First-principles data

| Crystal | Symmetry | System | Functional | Remark | Result | experiment |
|---|---|---|---|---|---|---|
| In3CrF6 | #148 | - | r2SCAN | the magnetic order is undecided | largest local moment 2.42 Bohr magnetons; μ_0M_s 0.21 T; min(E_non-FM) − EFM 0.0 meV per magnetic atom | - |
| TaRu2 | Pnma | - | r2SCAN+rVV10 | - | E_f -0.31 eV per atom | - |
| Cr2B (dichromium boride) | #140 | (3 1 2) slab, nonmagnetic calculation | r2SCAN | - | work function φ 4.59 eV | Cr2B (phase not stated): work function = 2.58 eV (298 K) |
| AgZn2InTe4 | #82 | (1 0 2) slab | r2SCAN | - | γ_surf 0.30 J/m2 | - |
| CuGaSeS | #24 | - | derived from AMSET without the carriers' screening of phonons (r2SCAN's bands fitted to HSE06's, with spin-orbit coupling), and from the phonons' Boltzmann equation (r2SCAN) | - | figure of merit zT at 600 K and optimal electron doping, with κl scaled from its 300 K value 0.116 | - |
| MgPd7Au4 | #2 | - | r2SCAN, with independent particles | - | 193 nm k value of the film 1.39; film n at 193 nm 1.31 | - |
| Mg4VO5 | #166 | - | r2SCANh | - | net spin moment 0.00 μB per atom | - |
| Hf6NiTe2 | #189 | - | Ziman's formula (on r2SCAN's electron-phonon coupling, with PBEsol's spin-orbit correction) | - | r2SCAN phonon-limited temperature coefficient of resistivity α at room temperature with any correction for spin-orbit coupling 0.352 % per K | - |